First-principles data

| Formula | Symmetry | Functional | Remark | Result |
|---|---|---|---|---|
| CdBaO2 | R-3m | DFT-PBEsol | doubtful: two programs disagree under PBEsol | theoretical band gap 1.51 eV |
| Li4K4Se3S | I4mm | PET-OMAD-S (machine-learned potential) | - | shear modulus (Hill average) 15.79 GPa; Young's modulus (Hill average) 39.21 GPa; highest zone-centre vibration of the computed cell 384.6 cm⁻¹; energy of mixing from KLiSe and KLiS in the P4/nmm structure 3.246 meV/atom; Poisson's ratio (Hill average) 0.241; longitudinal speed of sound in a polycrystal 4.130 km/s |
| ZnRh3Sr2 | R-3m | PET-OMat-S (machine-learned potential) | - | volume 19.7 Å³ per atom |
| Co4AgNb | F-43m | DFT-PBEsol | - | density 9.923 g/cm³; mean distance to the nearest neighbour 2.480 Å; lattice constant a 6.636 Å; mean distance from the Ag site to its 16 nearest neighbours 2.781 Å |